Calculated properties

We ran r2SCAN on AgHg3BiO6 [R-3c, #167] and found that its harmonic mean of the directional hole effective masses is 1.555 m0.
When KIrTeSe [C2/m, #12] is calculated with PBEsol (remark: doubtful), the harmonic mean of the directional hole effective masses is 0.901 m0.
When Ti2Pd2InBi [I-42d] is calculated with PBEsol, the harmonic mean of the directional hole effective masses is 0.941 m0, the Hill shear modulus is 42.92 GPa, the Young's modulus (Voigt–Reuss–Hill average) is 115.1 GPa, the single-crystal elastic constant C11 is 168.5 GPa and the single-crystal elastic constant C12 is 98.23 GPa.
We ran r2SCAN on CuTa2O6 [P-1] (remark: not the ground state; doubtful) and found that its harmonic mean of the directional hole effective masses is 1.163 m0.
We ran r2SCAN on LaHCl2 [Cmcm] (remark: doubtful) and found that its harmonic mean of the directional hole effective masses is 2.497 m0.
We ran WC on ordered Na2Mg0.5Zn0.5Cl2Br2 [Immm, #71] (remark: doubtful) and found that its harmonic mean of the directional hole effective masses is 1.401 m0.
When magnesium tin nitride [I-42d, #122] is calculated with TPSS, the harmonic mean of the directional hole effective masses is 0.346 m0.
When BaAlGa3O7 [P6_3, #173] is calculated with r2SCAN (remark: doubtful), the harmonic mean of the directional hole effective masses is 2.158 m0.
We ran r2SCAN+D3(BJ) on a sheet of BiSbSe3 [Pmn2_1, #31] (N = 3 layers) and found that its harmonic mean of the directional hole effective masses is 0.669 m0.
We ran r2SCAN on AcZnPO [P4/nmm, #129] and found that its harmonic mean of the directional hole effective masses is 0.414 m0.
When Sr3SeTe2 [Immm, #71] is calculated with mBEEF, the harmonic mean of the directional hole effective masses is 0.465 m0.
When Sr3CoC3N3 [P6_3/m, #176] is calculated with PBEsol, the harmonic mean of the directional hole effective masses is 2.848 m0.
We ran r2SCAN on ordered Bi2Sn0.5Si0.5O5 [Cm, #8] and found that its harmonic mean of the directional hole effective masses is 1.492 m0.
When ordered PbS0.75Se0.25 [P2_1/m, #11] is calculated with MS2 (remark: doubtful), the harmonic mean of the directional hole effective masses is 0.137 m0.
We ran HSE06+D3 on ordered BTe0.75Se0.25S [P1, #1] and found that its harmonic mean of the directional hole effective masses is 0.561 m0.
We ran r2SCAN+D4 on ordered Cd0.25Zn0.75Se0.5Te0.5 [R3m, #160] and found that its harmonic mean of the directional hole effective masses is 0.260 m0.
We ran r2SCAN on RbNa2AsO4 [I222] (remark: doubtful) and found that its harmonic mean of the directional hole effective masses is 3.411 m0.
We ran PBEsol on Ca2ZrSnS6 [P2_1/c, #14] and found that its harmonic mean of the directional hole effective masses is 0.556 m0, its Hill shear modulus is 32.55 GPa, its Young's modulus (Voigt–Reuss–Hill average) is 84.29 GPa, its Voigt-Reuss-Hill Poisson ratio ν_VRH is 0.295 and its longitudinal sound velocity v_l (polycrystalline) is 5.498 km s⁻¹.
When Ba4SrCa3Te8 [R-3m] is calculated with r2SCAN, the harmonic mean of the directional hole effective masses is 0.401 m0 and the alloy formation enthalpy from the R-3m parent compounds BaSrTe2 and BaCaTe2 is 3.833 meV per atom.
We ran r2SCAN on Cs2BeO2 [C2/m, #12] and found that its harmonic mean of the directional hole effective masses is 4.298 m0.
We ran PBEsol on Rb2SrZn2S4 [C2/m, #12] (remark: doubtful) and found that its harmonic mean of the directional hole effective masses is 0.943 m0.
When Bi4Sb2Se4Te5 [Cm] is calculated with r2SCAN+rVV10, the harmonic mean of the directional hole effective masses is 0.241 m0.
We ran LDA on a sheet of SnSSe [C2/c, #15] (N = 2 layers) and found that its harmonic mean of the directional hole effective masses is 0.461 m0.
We ran HSE06 on ordered BiSb2O4Br0.5Cl0.5 [I4/mmm, #139] and found that its harmonic mean of the directional hole effective masses is 0.727 m0.